Calculated properties

Task: estimate the ωB97M-V without VV10//ωB97X-D3(BJ) result for gaseous WBr (name: tungsten monobromide).
Answer: μ_tot 3.34 D

Task: estimate the HSE06 on r²SCAN geometries result for a Ga atom (bonded to 6 O; 3.72 Å from the defect) at an O vacancy (charge +2; the missing O was bonded to 2 In, 1 Ga and 1 Zn; nearest metals Ga at 2.2 Å, Zn at 2.4 Å, In at 2.4 Å, In at 3.0 Å and Zn at 3.4 Å) in a-InGaZnO4 (remark: such values missed their lab check; a learned potential made the glass).
Answer: C_Q (e²qQ/h) of ⁷¹Ga 15.3 MHz

Q: What does HISS give for a Si vacancy near the interface of HfO2/SiO2 on Si0.75Ge0.25(001) strained to Si (1.7 Å into the Si0.75Ge0.25 from interface 1, the upper (001) face of Si0.75Ge0.25 against SiO2, at a site bonded to 1 Ge + 3 Si) (remark: one site in one model; one charge is only metastable; a nearby site is lower; a lower state of another sort isn't counted; includes a wider rearrangement of the stack; not converged with the cell's size; an unsure charge correction; the same calculation in HSE06 missed its lab check)?
A: The -2/-4 trap level above the Si0.75Ge0.25 valence band edge is -0.25 eV.

Task: estimate the r²SCAN+rVV10 result for SiH4 adsorbed on fluorinated α-Al2O3(0001), with 15.3 bridging F per nm² (coverage 0.73 per nm², intact).
Answer: net Bader charge of the adsorbate 0.02 e and change in vacuum level on adsorption 0.01 eV

Task: estimate the scalar-relativistic r²SCAN result for an isolated system of one neutral tellurium atom and one neutral iodine atom (lowest-energy electronic state found).
Answer: highest occupied molecular orbital energy at a separation of 0.8 Å -3.59 eV, highest occupied molecular orbital energy at a separation of 0.9 Å -2.72 eV, highest occupied molecular orbital energy at a separation of 1 Å -2.77 eV, highest occupied molecular orbital energy at a separation of 1.1 Å -3.07 eV, highest occupied molecular orbital energy at a separation of 1.2 Å -3.31 eV and highest occupied molecular orbital energy at a separation of 1.3 Å -3.48 eV

Q: What does rev-vdW-DF2 give for the (11-20) face of vanadium silicide VSi2 in P6222, hexagonal (outer planes as cut: VSi2/V2Si2/Si2/VSi2 at depths of 0.0/1.1/1.2/2.3 Å) (remark: not checked against measurements)?
A: The surface energy per unit area is 2.40 J m⁻².

Q: What does r²SCAN+rVV10 give for a free-standing (111) film of 4 cation layers cut from polar orthorhombic (Pca21) ZrO2 (polar axis c, bare) (remark: this method missed its lab check)?
A: The interlayer relaxation between cation layers 1 and 2 relative to the bulk (numbered from the positive polar surface) is -0.5 %, the interlayer relaxation between cation layers 2 and 3 relative to the bulk (numbered from the positive polar surface) is 0.7 % and the interlayer relaxation between cation layers 3 and 4 relative to the bulk (numbered from the positive polar surface) is 0.1 %.

Task: estimate the PBEsol + transition-state theory with r²SCAN vibrations result for Al8Mo3 intermetallic in C2/m, monoclinic (no deviation from stoichiometry, 101° between the a and c axes) (remark: the same calculation in r2SCAN missed its lab check on diffusion in compounds; a lower path may exist).
Answer: Ea of the net-transport (non-tracer) diffusivity of Al along b at 300 °C 2.76 eV, log₁₀(Db / cm² s⁻¹) for net Al transport at 100 °C (non-tracer) -38.6, log₁₀(Db / cm² s⁻¹) for net Al transport at 300 °C (non-tracer) -25.6 and log₁₀(Db / cm² s⁻¹) for net Al transport at 400 °C (non-tracer) -22.0

Task: estimate the transition-state theory on r²SCAN+rVV10 result for the reaction O-H* + TaCl5 → O-TaCl4* + HCl at a full inhibitor layer of (dimethylamino)trimethylsilane (bound by SiMe3(NMe2) + H* → SiC3H9* + C2H7N; 2.8 per nm²), less one molecule per cell, on amorphous SiO2 with 4.1 OH per nm² (1.45 nm² cell, gas at 10 Pa) (remark: not checked against measurements; one patch of a glass that a learned potential made; the slab has a lower form; with estimated vibrations).
Answer: kB T² d ln k/dT for the reaction from the adsorbed state at 400 °C 0.85 eV, log10 of the pre-exponential factor for the reaction from the adsorbed state in s⁻¹ at 400 °C 13.2, log10 of the surface reaction rate constant relative to the adsorbed state, k in s⁻¹, T = 400 °C 6.9, log10 of the reverse rate constant in s⁻¹ at 400 °C 8.4, −kB d ln k_des/d(1/T) of the gaseous product at 400 °C 0.35 eV and log10 of the product desorption prefactor in s⁻¹ (400 °C) 14.1

Task: estimate the r2SCAN result for a Ga atom (bonded to 4 O; 3.76 Å from the defect) at an O vacancy holding two H (charge 0; as two H on metals; the missing O was bonded to 2 In and 2 Ga; nearest metals Ga at 1.7 Å, Ga at 2.2 Å, In at 2.4 Å, In at 2.4 Å and Zn at 3.6 Å) in a-In–Ga–Zn–O with cation ratio In:Ga:Zn = 4:2:3 (remark: not checked against measurements; a learned potential made the glass; with the core hole its sign may differ).
Answer: initial-state chemical shift of the Ga 1s binding energy from its mean in the defect-free film -0.14 eV and initial-state contribution to the Ga 1s binding energy shift, referenced to the same atom with no defect present 0.07 eV

Q: What does transition-state theory on rev-vdW-DF2//r²SCAN+rVV10 give for the reaction CH3* + H* → CH4(g) (recombinative desorption) at two neighbouring top atoms (Ga-CH3 and Ga-H) on otherwise H-covered GaN(0001), strained by +1.5% in its plane (H on three top atoms in four, 1.08 nm² cell) (remark: r2SCAN+rVV10 missed its lab check on barriers)?
A: The log10(k/s⁻¹) at 700 °C is 1.1, the log10(k/s⁻¹) at 900 °C is 3.2 and the log10(k/s⁻¹) at 1100 °C is 4.6.

Q: What does r²SCAN+rVV10 give for the 4-cation-layer rutile (P42/mnm) TiO2(110) slab in vacuum (2×1 slab model with a 38 Å² cross section, 5 H2O added to each of its two faces) (remark: not checked against measurements; some molecules are loosely bound and turn easily; sensitive to the arrangement of H)?
A: The magnitude of the vacuum-level offset between the two faces is 0.00 eV and the change in ionization potential relative to the bare film (from the bulk VBM, averaged over both surfaces) is -0.83 eV.

Task: estimate the ωB97M-V with measured sublimation enthalpies result for the reaction Mo(C6H6)(CO)3(g) → Mo(s) + C6H6(g) + 3 CO(g) (remark: this method missed its lab check).
Answer: 298 K reaction enthalpy 0.24 eV

Q: What does rev-vdW-DF2 give for the H penetration TS at Al3Sc(111) (Al/Sc-terminated) (θ_H = 1.1 atoms/nm², between the lowest surface minimum and the lowest subsurface minimum at depth ≤ 2.15 Å)?
A: The largest shift in a host atom's position is 0.27 Å and the host-lattice strain energy is 0.14 eV.

Task: estimate the HSE06-D3//r²SCAN+rVV10 result for pyridine adsorbed on Ge(100)-(2×1), with one Cl on each dimer atom (not dissociated, surface concentration 0.78E14 cm-2) (remark: not checked against measurements; a bond of the surface opens).
Answer: binding energy to the surface (negative if bound) -0.53 eV

Task: estimate the r2SCAN result for an O atom (neighbours Ga at 1.83 Å (which has 4 O), Zn at 1.95 Å (4 O), Zn at 2.03 Å (5 O), In at 2.19 Å (5 O); 3.55 Å from the defect) at interstitial H (charge -1; as H on metal; nearest metals Zn at 1.7 Å, In at 1.9 Å, In at 2.9 Å, Zn at 3.1 Å and In at 3.5 Å) in amorphous In-Ga-Zn oxide (In:Ga:Zn = 5:1:3) (remark: such values missed their lab check; a learned potential made the glass; usually not the lowest form at this charge; includes a lasting rearrangement of the glass).
Answer: ¹⁷O quadrupole coupling C_Q (eQV_zz/h) 2.33 MHz and electric field gradient asymmetry parameter 0.81

Task: estimate the rev-vdW-DF2//r²SCAN+rVV10 result for the reaction NH2* + HCOOH → O2CH* + NH3 on amorphous Si3N4, surface groups: 4.3 NH2/nm² + 4.3 NH/nm² (surface cell area 1.16 nm²) (remark: not checked against measurements; its edge-sharing tetrahedra may be unusually reactive; one patch of a glass that a learned potential made; the slab has a lower form).
Answer: E(adsorbed products) − E(separated reactants) -0.68 eV, reaction energy from the separated reactants to the separated products -0.41 eV, ΔE, separated reactants → separated products, annealed surface -0.55 eV and desorption energy E_des of the gas-phase product 0.27 eV

Q: What does CCSD(T)//ωB97X-D3(BJ) give for the gas-phase ion-pair formation e⁻ + ZnEtBr → ZnEt⁺ + Br⁻ + e⁻ (remark: not checked against measurements)?
A: The reaction threshold energy from thermochemistry at 0 K is 7.84 eV.

Task: estimate the ωB97X-D3(BJ) result for gaseous AlH2Br (name: bromodihydridoaluminium).
Answer: ZPVE 0.391 eV

Q: What does optB88-vdW//r²SCAN+rVV10 give for the reaction MoCp2H2 → MoH2(C5H5)* + C5H5* (MoCp2H2 = bis(cyclopentadienyl)dihydridomolybdenum) at a full inhibitor layer of bis(dimethylamino)dimethylsilane (bound by SiMe2(NMe2)2 → SiC4H12N* + C2H6N*; 1.1 per nm²) on clean (100) surface of TiN (surface cell area 1.78 nm²) (remark: not checked against measurements)?
A: The transition-state level, with the zero of energy at the separated reactants is 1.52 eV, the transition-state destabilization by the inhibitor (positive if raised), inhibited minus uninhibited surface at their respective best sites is 3.47 eV and the E(adsorbed products) − E(separated reactants) is -0.11 eV.

Task: estimate the rev-vdW-DF2 result for AlH2I adsorbed on Al-terminated θ-CuAl2(001).
Answer: ΔE_ZPE upon adsorption 0.05 eV, net Bader charge of the adsorbate -0.91 e, ΔΦ upon adsorption (1 adsorbate per 1.46 nm²) 0.19 eV and upper end of the adsorbate's harmonic vibrational spectrum 1282 cm⁻¹

Task: estimate the PBEsol ΔSCF on r²SCAN+rVV10 geometries result for an O atom (in C2H5O; bonded to C, and to Al and Ru of the surface) of reacted Si(OEt)4 (split into C6H15O3Si (on Al and Ru) and C2H5O (on Al and Ru)) on bare RuAl (110) substrate (coverage = 1.00/nm2) (remark: its lab check passed, but had no case like this; other products may be lower).
Answer: oxygen 1s electron binding energy below the Fermi level after calibration against a single experimental peak 531.33 eV

Q: What does RPBE ΔSCF on r²SCAN+rVV10 geometries give for a C atom (bonded to 3 H and N; one of 6 alike) of intact adsorbed ZrCp(NMe2)3 on bare (0001)-oriented ruthenium surface (coverage = 0.99/nm2) (remark: not checked against measurements)?
A: The ΔBE(C 1s) vs. C bonded to 3 H and N in CpZr(NMe2)3(g), after adding the work function Φ of the adsorbate-free surface is -0.35 eV.

Q: What does optB88-vdW//rev-vdW-DF2 give for Ti(C2H5)F3(a) → Ti(C2H4)F3(a) + H(a) on the Al-terminated (110) face of Al3Ti (remark: this method puts whole depositions too far uphill)?
A: The reaction energy with each species adsorbed separately is 0.44 eV.